First-principles data

Task: estimate the r2SCAN+rVV10 result for GeH4 adsorbed on a free monolayer of WS2 (coverage 0.72 per nm², intact).
Answer: shortest non-bonded adsorbate Ge to surface S distance 3.52 Å and largest change in Ge–H bond distance upon adsorption 0.003 Å